According to r2SCAN meta-GGA, the Mo-terminated A15 Mo3Si(001) / 7 Cl atoms per nm² / Mo2Si-terminated A15 Mo3Si(001) junction (bottom layer named first, in-plane close-packed directions parallel) (remark: an idealized interface; a lower structure may exist) has a net Bader charge per unit area of the Cl of -4.5 e/nm².
According to r2SCAN meta-GGA, the bcc W(110)/Cl/bcc W(110) junction with 3.5 Cl atoms per nm² (bottom layer named first, in-plane close-packed directions parallel) (remark: an idealized interface; a lower structure may exist) has a net Bader charge per unit area of the Cl of -2.7 e/nm².
At the r2SCAN meta-GGA level, the Rh/Cl/Rh sandwich with fcc (111) leads and an Cl coverage of 12.4 atoms/nm² (stack order from bottom to top, close-packed directions parallel, twin-related electrodes) (remark: an idealized interface) shows a net Bader charge per unit area of the Cl of -5.0 e/nm².
At the r2SCAN meta-GGA level, the Ir/Cl/Ir sandwich with fcc (111) leads and an Cl coverage of 12.1 atoms/nm² (stack order from bottom to top, close-packed directions parallel, twin-related electrodes) (remark: an idealized interface) shows a net Bader charge per unit area of the Cl of -4.6 e/nm².